formula & symmetry & method & bulk modulus [GPa] \\
\hline
SrPbNb2O6 & No. 123 & MACE-MPA-0 (machine-learned potential) & 172 \\
RuFe6 & No. 12 & PET-OMat-S (machine-learned potential) & 141 \\